Simulation summary

Task: estimate the HSE06 result for ordered Rb2Al2.5In0.5 [#44].
Answer: formation energy from the elements 0.0 eV/atom

Q: What does PBEsol give for a Hf2AlB6(10-10) slab [#191] (9.2 Å film)?
A: The surface energy γ is 3.6 J m⁻².

Task: estimate the r2SCAN result for the (110) surface of FePd2Zn [P4/mmm] (5.9 Å film).
Answer: net spin moment 0.9 μ_B/atom

Q: What does PBEsol give for LaYSc2Zn2In2 [P-4m2]?
A: The bulk elastic modulus is 65 GPa.

Q: What does HISS give for an Al atom occupying a Co lattice site (AlCo) in CoSn2 [#140] (1 in 8)?
A: The density of states within about 0.4 eV of the Fermi energy is 0.352 states/eV per atom.

Task: estimate the SevenNet-l3i5 (machine-learned potential) result for an Au atom occupying an Al lattice site (AuAl) in Fe3Al [#225] (1 in 8).
Answer: substitutional energy 1.9 eV

Task: estimate the PBEsol result for a Br atom occupying an O lattice site (Br_O) (site 2 of 4) in α-Cu3V2O8 [#2] (1 in 16) (remark: doubtful).
Answer: substitutional energy 1.2 eV

Task: estimate the r2SCAN result for a neutral Ge antisite on the Si site (GeSi) (next to 2 C) in Si4C3Ge [#26] (32-atom cell).
Answer: calculated maximum bandgap in the neighbourhood of the Fermi energy 0.824 eV and calculated energy gap between occupied and unoccupied states 0.824 eV

Q: What does GAM give for a neutral Ta antisite on the Mo site (TaMo) (site 1 of 7) in Ta2Mo13 [#2] (30-atom cell)?
A: The density of states within about 0.4 eV of the Fermi energy is 0.506 states/eV per atom.

Q: What does vdW-DF2 give for an ordered ZnSe0.2Te0.8(100) slab [#119] (8.5 Å film) (remark: doubtful: it includes the strain energy of another functional's geometry)?
A: The surface energy γ is 0.3 J m⁻².

Task: estimate the optPBE-vdW result for a Ga2AlBAs4(010) slab [#8] (9.6 Å film) (remark: doubtful: it includes the strain energy of another functional's geometry).
Answer: surface energy γ 0.7 J m⁻²

Q: What does r2SCAN give for a Ca5Au4Ge(110) slab [#123] (10.0 Å film)?
A: The surface energy γ is 0.7 J m⁻².

Task: estimate the PET-OMat-S (machine-learned potential) result for a neutral missing Se atom (VSe) (next to 3 Zr) in LiZrMn2Se6 [#164] (30-atom cell, from the pure elements) (remark: doubtful: it includes the strain energy of another functional's geometry).
Answer: E_f 2.7 eV

Task: estimate the r2SCAN result for a N atom occupying an O lattice site (NO) (site 5 of 5) in U3H2O10 [#2] (1 in 20).
Answer: M_tot per cell 1 μB and highest spin magnetic moment among all atomic sites 0.594 μB

Task: estimate the HSE12s+SOC result for the (100) surface of In2Ga2AlAs5 [I-4m2] (4.1 Å film).
Answer: E_vac − E_CBM 3.6 eV

Task: estimate the vdW-DF-cx result for a Be atom occupying an Al lattice site (BeAl) in MnAl [#221] (1 in 16).
Answer: density of states within about 0.4 eV of the Fermi energy 1.132 states/eV per atom, spin polarisation near the Fermi level -53.14 %, M_tot per cell 33.03 μB and highest spin magnetic moment among all atomic sites 2.200 μB

Task: estimate the r2SCAN result for Ga substituting for Hg (next to 4 Te) in Hg2Zn5Se2Te5 [P1] (1 in 4).
Answer: substitutional energy 0.4 eV

Task: estimate the HSE06 result for MoBiF6 [#148].
Answer: highest spin magnetic moment among all atomic sites 2.015 μB

Q: What does r2SCAN+rVV10 give for a sheet of Ti2STe3 [Pm] (2 layers) (remark: doubtful)?
A: The work function φ is 5.1 eV.

Q: What does HSE06 give for ScIn [#123]?
A: The density of states within about 0.4 eV of the Fermi energy is 0.616 states/eV per atom.

Task: estimate the SOGGA result for the (101) surface of CaCu4Zn2 [I4/mmm] (7.8 Å film).
Answer: density of states within about 0.2 eV of the Fermi energy 0.435 states/eV per atom

Q: What does MACE-MPA-0 (machine-learned potential) give for a Mn2IrN(11-20) slab [#187] (9.2 Å film)?
A: The surface energy γ is 2.4 J m⁻².

Task: estimate the r2SCAN result for a neutral P antisite on the In site (PIn) in ordered In0.5Ga0.5P0.25As0.75 [#115] (32-atom cell, from the pure elements).
Answer: E_f 2.7 eV

Q: What does PBEsol+DMFT give for a sheet of AuCoF6 [P-1] (3 layers)?
A: The max. long-lived d moment (PM state) is 3.776 μB and the maximum instantaneous local moment of a d shell is 3.805 μB.

Q: What does M11 give for K8Au2TeCl5 [#65] (far pair) (remark: doubtful)?
A: The calculated maximum bandgap in the neighbourhood of the Fermi energy is 5.163 eV and the calculated energy gap between occupied and unoccupied states is 5.163 eV.

Task: estimate the r2SCAN-L result for a Sb atom occupying a W lattice site (SbW) in Ta2WN3 [#143] (1 in 6).
Answer: density of states within about 0.4 eV of the Fermi energy 0.302 states/eV per atom

Q: What does HSEsol give for the (110) surface of Au5Zn2Ga2 [C2/m] (7.8 Å film)?
A: The work function φ is 4.8 eV.

Task: estimate the rev-vdW-DF2 result for the (100) surface of In2Ga3As2Sb3 [Imm2] (6.5 Å film) (remark: doubtful: it includes the strain energy of another functional's geometry).
Answer: surface energy γ 0.6 J m⁻²

Task: estimate the r2SCAN+D3(BJ)-ATM result for a neutral Na antisite on the Sn site (NaSn) (6-fold site) in ordered K0.5Na0.5SnCl3 [#146] (30-atom cell, from the pure elements).
Answer: E_f -1.5 eV

Task: estimate the PBEsol result for Ta3Au [#123].
Answer: density of states within about 0.4 eV of the Fermi energy 0.877 states/eV per atom

Task: estimate the r2SCAN+D3(BJ) result for a Nb atom occupying a Ti lattice site (NbTi) in TiWPt2Si4 [#123] (1 in 4).
Answer: substitutional energy 0.4 eV

Task: estimate the HSE06 result for an In6PSb5(100) slab [#5] (20.4 Å film).
Answer: calculated direct band gap 0.810 eV